Simulation summary

When hydroxylated α-Al2O3(1-102), with 4.1 terminal OH and 4.1 bridging OH per nm², after adsorbing 0.8 HF per nm² (1.22 nm² surface cell) is calculated with r2SCAN+rVV10 (remark: the starting surface has a lower form), the q_F from Bader charge analysis, averaged over added F with 1 Al in the first coordination shell is -0.88 e and the r(F-Al), average bond length for added F atoms bonded to 1 Al is 1.750 angstrom.